First-principles data

| Formula | Space group | System | Method | Remark | Result |
|---|---|---|---|---|---|
| *AlHCl2 → *AlHCl + *Cl over Cu(111) | - | - | harmonic transition-state theory on RPBE//rev-vdW-DF2 | - | log10 of the forward rate constant in s⁻¹ (200 °C) 7.7; log10 of the forward rate constant in s⁻¹ (300 °C) 8.6; log10 of the forward rate constant in s⁻¹ (400 °C) 9.1; log10 of the backward rate constant in s⁻¹ (300 °C, per site at unit coverages) 11.8; log10 of the reaction probability per collision from the gas (300 °C) -2.8 |
| gas-phase dissociative ionization e⁻ + HfCpH → HfCp⁺ + H + 2 e⁻ | - | - | ωB97M-V//ωB97X-D3(BJ) | not checked against measurements; a ground state's spin is unsure; spin-contaminated; a structure keeps a stray imaginary mode | thermochemical threshold energy at 0 K 9.07 eV |
| O2 adsorbed on bare β-Si3N4(0001) | - | coverage 0.67 per nm², intact | rev-vdW-DF2//r2SCAN+rVV10 | not checked against measurements; the surface is metastable, as it has a lower form; at best metastable, as a reacted form is lower in r2SCAN+rVV10 | adsorption energy (negative if bound) -1.41 eV |
| gas-phase dissociative electron attachment e⁻ + Ge(iPr)Cl3 → GeCl3 + iPr⁻ | - | - | r2SCAN-D4//ωB97X-D3(BJ) | not checked against measurements | thermochemical threshold energy at 0 K 3.24 eV |
| a-InZnO (In:Zn = 1:1) | - | O atom (bonded to 2 In and 2 Zn; 2.86 Å from the defect) at an O vacancy (charge 0; the missing O was bonded to 2 In and 1 Zn; nearest metals Zn at 1.7 Å, In at 1.7 Å, In at 2.1 Å, In at 3.2 Å and In at 3.4 Å) | r2SCAN | not checked against measurements; a learned potential made the glass; with the core hole its sign may differ | initial-state O 1s binding-energy shift (relative to its element's mean in the defect-free film) 0.03 eV; initial-state O 1s binding-energy shift (relative to the same atom without the defect) 0.09 eV |
| c-boron nitride | - | Ni-for-B substitution, in its lowest form at each charge | DD-r2SCAN | not checked against measurements | lowest principal value of the elastic dipole (positive if it expands the crystal) (charge -1, Fermi level at the valence band top) 22.4 eV; middle principal value of the elastic dipole (positive if it expands the crystal) (charge -1, Fermi level at the valence band top) 22.4 eV; highest principal value of the elastic dipole (positive if it expands the crystal) (charge -1, Fermi level at the valence band top) 29.6 eV |
| clean W(110) surface | - | reaction HfCl4 → HfCl3* + Cl* at a full inhibitor layer of butanoic acid (bound by nPrCOOH → C4H7O* + O* + ½ H2; 4.0 per nm²), 1.48 nm² cell, gas at 10 Pa | transition-state theory on optB88-vdW//r2SCAN+rVV10 | not checked against measurements; a lower path may exist; from a constrained structure, not a true saddle; the inhibitors move aside, over an unknown barrier; the product can fall back, so it assumes a further step that takes 1 s; the top may be a constrained point on the way into the layer; with estimated vibrations | log10 of the net rate per site in s⁻¹, ignoring competing reactions (150 °C) -4.1; log10 of the net rate per site in s⁻¹, ignoring competing reactions (250 °C) -6.0; log10 of the net rate per site in s⁻¹, ignoring competing reactions (350 °C) -7.2 |
| wurtzite aluminum nitride | - | Hf-for-Al substitution | DD-RSH-CAM | a charge may not be stable; a lower state may be missing; a further charge may be stable; this method missed its lab check | lowest stable charge -2 e |
| clean Co(0001) surface | - | surface Co atom (bonded to 9 Co, and to O of the adsorbate; 0.1 Å above the adsorbate-free surface's top heavy atom; one of 2 alike) beside intact adsorbed acetylacetone (enol), coverage 1.19 per nm² | PBEsol ΔSCF on r2SCAN+rVV10 geometries | its lab check passed, but had no case like this; about the mean of a spin-split line | core-level Co 2p3/2 binding-energy shift (relative to the substrate's own line) -0.21 eV |
| Cl substituting for Al at the (211) twin boundary in θ-CuAl2 | - | 1.36 solute atoms per nm² | r2SCAN | may include another fault beside the boundary | shortest Cl-Al distance 2.34 Å; Bader charge of the Cl solute -1.05 e; expansion normal to the boundary, relative to the clean one 0.12 Å |
| HZO (HfZrO4) | Pc | H–H complex (H_{i}–H_{i}), polar orthorhombic phase, Hf and Zr in alternate (001) planes, charge 0, atom: Zr with 7 O at 2.07 to 2.37 Å and 2 H at 2.08 to 2.30 Å, 2.1 Å from the defect | PBEsol ΔSCF on r2SCAN geometries | such values missed their lab check, which had only other elements | core-level Zr 3d binding-energy shift (relative to the perfect crystal) 0.05 eV |
| amorphous In-Zn oxide (In:Zn = 1:2) | - | In atom (with a share of the trapped electrons; neighbours O at 2.18, 2.20, 2.26 and 2.36 Å; nearest metal Zn at 2.68 Å; 3.21 Å from the defect) at interstitial H (charge -1; as a hydroxyl; nearest metals Zn at 2.5 Å, Zn at 2.5 Å, Zn at 2.7 Å, In at 2.9 Å and Zn at 3.1 Å) | LAK on r2SCAN geometries | such values missed their lab check, which had only other elements; a learned potential made the glass; it may ionize in a larger cell; metals trap two of the electrons, and in HSE06 such forms are almost never as stable as charge +1; includes a lasting rearrangement of the glass | quadrupole coupling C_Q of ¹¹⁵In -257 MHz; field-gradient asymmetry η 0.25 |
| CO on a fluorinated bixbyite In2O3(111) slab with 3.4 F in bridging sites per nm² | - | coverage 0.56 per nm², intact | r2SCAN+rVV10 | a bond of the surface opens | deformation energy of the surface 2.39 eV; deformation energy of the adsorbate 0.64 eV; interaction energy of the deformed adsorbate and surface -3.55 eV; nonlocal dispersion term of the adsorption energy -0.20 eV; zero-point energy change on adsorption 0.11 eV; highest harmonic wavenumber of the adsorbate 1521 cm-1 |
| pseudomorphic Pt overlayer on V(100) | - | 3 monolayers | r2SCAN+rVV10 | the slab's magnetism may be an artefact | work function 5.77 eV; shortest distance from the first layer to substrate V 2.55 Å; Bader charge per atom of the first layer -0.78 e; magnitude of the top layer's Hirshfeld spin moment per atom 0.25 μB; top layer's d-band centre relative to the Fermi level -2.03 eV |
| tantalum (Ta) | Im-3m | freestanding 2.98-nm-thick (100)-oriented thin film, 18 atomic layers, 300 K, current along [001] | PBEsol + non-self-consistent spin-orbit coupling on rescaled r2SCAN geometries | not checked against measurements | ballistic conductance per width (Fermi level shifted by -0.2 eV) 63.0 G₀/nm; ballistic conductance per width (Fermi level shifted by -0.1 eV) 58.7 G₀/nm; ballistic conductance per width (Fermi level shifted by +0.1 eV) 48.4 G₀/nm; ballistic conductance per width (Fermi level shifted by +0.2 eV) 45.4 G₀/nm |
| a single Fe adatom on graphene | - | - | PBEsol | the same calculation in r2SCAN+rVV10 missed its lab check on barriers; assumes that the spin changes freely along the path; functionals disagree on its spin | hopping diffusion barrier in the easiest direction 0.799 eV |
| gaseous ZrCpCl3 | - | - | PBE0-D3(BJ) | - | dipole moment 4.11 D; HOMO energy -7.99 eV; calculated HOMO-LUMO gap 5.93 eV; zero-point energy 232.5 kJ/mol; standard entropy at 298 K 442 J/(mol K) |
| Cl⁻ formation from gaseous NFCl2 by electron-induced ion-pair dissociation, leaving NFCl⁺ | - | - | B2GP-PLYP-D3(BJ)//ωB97X-D3(BJ) | not checked against measurements | thermochemical threshold energy at 0 K 8.60 eV |
| alpha-Al2O3 | R-3c | Ru on Al's site, net spin 1 μB at charge -2 and 2 μB at charge -3, in a metastable form at charge -2 | r2SCAN | one charge is never the lowest (negative U) | mass-weighted displacement ΔQ between the charge states (-2/-3) 3.82 amu^½ Å; largest displacement of an atom between the charge states (-2/-3) 0.31 Å |
| acetic acid adsorbed on Si(100)-(2×1), with one OH and one H on each dimer, and every OH on the same side of the row | - | coverage 0.85 per nm², intact | rev-vdW-DF2//r2SCAN+rVV10 | not checked against measurements; at best metastable, as a reacted form is lower in r2SCAN+rVV10 | adsorption energy (negative if bound) -0.74 eV |
| H2O(ads) → OH(ads) + H(ads) on TiN(100) with mixed N/Ti termination | - | - | rev-vdW-DF2 | this method missed its lab check | activation barrier from the adsorbed reactant 0.41 eV; energy of the transition state relative to the gas-phase reactant -0.20 eV |
| the gas-phase reaction BBr3(thf) → BBr3 + THF | - | thf: tetrahydrofuran | ωB97M(2)//PBE0-D3(BJ) | this method missed its lab check | bond dissociation enthalpy at 298 K 85.8 kJ/mol |
| gaseous GeH3(CF3) | - | name: (trifluoromethyl)germane | PBE0-D3(BJ)//ωB97X-D3(BJ) | not checked against measurements; the ion is at best metastable | adiabatic electron affinity -0.29 eV; anion vertical detachment energy 1.58 eV |
| gaseous CoS | - | name: cobalt monosulfide | binary-encounter-Bethe (BEB) theory on Hartree-Fock orbitals with an ωB97M-V threshold | not checked against measurements; Hartree-Fock's electronic state may differ from DFT's | electron-impact ionization rate coefficient (Maxwellian electrons, kT = 2 eV) 4.2e-16 m³/s; electron-impact ionization rate coefficient (Maxwellian electrons, kT = 3 eV) 2.7e-15 m³/s; electron-impact ionization rate coefficient (Maxwellian electrons, kT = 5 eV) 1.4e-14 m³/s; electron-impact ionization rate coefficient (Maxwellian electrons, kT = 10 eV) 5.9e-14 m³/s |
| surface-bound CH2NH on silicon-terminated NbSi2(10-12) | - | - | detailed balance with unit sticking on optB88-vdW//rev-vdW-DF2 | the same calculation in rev-vdW-DF2 missed its lab check on binding energies | log10 of the desorption rate constant in s⁻¹ (200 °C) -1.2; log10 of the desorption rate constant in s⁻¹ (300 °C) 2.1; log10 of the desorption rate constant in s⁻¹ (400 °C) 4.4 |
| clean Ru(0001) surface | - | reaction Ru(EtCp)2 → C14H17Ru* + H* (by C-H scission; Ru(EtCp)2 = bis(ethylcyclopentadienyl)ruthenium) at a full inhibitor layer of chlorotrimethylsilane (bound by SiMe3Cl → SiC3H8Cl* + ½ H2; 1.9 per nm²), 1.57 nm² cell | optB88-vdW//r2SCAN+rVV10 | not checked against measurements; an unconfirmed saddle; other bonds change too; the inhibitors move aside, over an unknown barrier | transition-state energy (relative to the separated reactants) -1.44 eV; shift of the transition-state energy by the inhibitor (inhibited less uninhibited surface, each at its best site) 0.23 eV |
| amorphous oxide with a metal composition of In:Ga:Zn = 1:1:4 | - | O atom (bonded to 1 Ga and 2 Zn; 3.26 Å from the defect) at an O vacancy holding two H (charge +2; as one H on metal and a hydroxyl; the missing O was bonded to 1 In and 3 Zn; nearest metals Zn at 1.9 Å, Zn at 2.0 Å, Zn at 2.4 Å, In at 2.6 Å and Ga at 3.1 Å) | r2SCAN | such values missed their lab check; a learned potential made the glass | quadrupole coupling C_Q of ¹⁷O 4.71 MHz; field-gradient asymmetry η 0.63 |
| O3 adsorbed on hydroxylated m-HfO2(001), 7.6 bridging OH nm⁻² | - | coverage 0.95 per nm², intact | r2SCAN+rVV10 | not checked against measurements | adsorption energy (negative if bound) -0.72 eV |
| the aqueous conversion of [ZrF2(OH)3(H2O)]⁻ (octahedral, singlet) to [ZrF2(OH)3]⁻ (trigonal bipyramidal, singlet) | - | balanced by liquid water | ωB97M-V/SMD//B3LYP-D4 with no outer waters | not checked against measurements | standard Gibbs energy change at 25 °C 5.1 kJ/mol |
| bare Ge(100), with buckled dimers (p(2×2)) | - | C atom (in CO; bonded to O, and to Ge of the surface) of reacted Mo(CO)6 (split into C5MoO5 (on Ge) and CO (on Ge)), coverage 0.78 per nm² | r2SCAN ΔSCF on r2SCAN+rVV10 geometries | not checked against measurements; other products may be lower; less sure, as electrons probably drifted into a level that the hole pulls down | core-level C 1s binding-energy shift (relative to C bonded to O and Mo in gaseous hexacarbonylmolybdenum) -1.87 eV; final-state (screening) part of the C 1s shift (relative to C bonded to O and Mo in gaseous hexacarbonylmolybdenum) -2.94 eV |
| the aqueous cleavage of the Si-N bond of Si(NH2)2(OH)-NHSiH3 (a cluster model of silicon nitride) by water (helped by F⁻) | - | 3 further explicit waters, etchant at 1 mol/L, associative path | ωB97M-V/C-PCM//B3LYP-D4 | this method missed its lab check; ωB97M-V's Si-N barriers are far below those from measured etch rates | Gibbs energy barrier at 25 °C (largest rise from the reactants or any minimum reached first) 80.3 kJ/mol; log10 of the Eyring rate per bond in s⁻¹ (25 °C, 1 mol/L of etchant) -1.3 |
| AlMe3 adsorbed on GaN(0001), with H on three in four of the top Ga atoms | - | coverage 0.95 per nm², intact | RPBE-D3//r2SCAN+rVV10 | not checked against measurements; the slab has an unscreened polarization field; a bond of the surface opens | adsorption energy (against half a free Al2Me6 molecule) -0.80 eV |